Simulation summary

Q: What does BEEF-vdW give for Pt4SSe5Te2 (space group P1) (remark: doubtful: it includes the strain energy of another functional's geometry)?
A: The Pt2Se3Te–Pt2S3Te mixing energy (Cm endmembers as reference) is 5.229 meV/atom.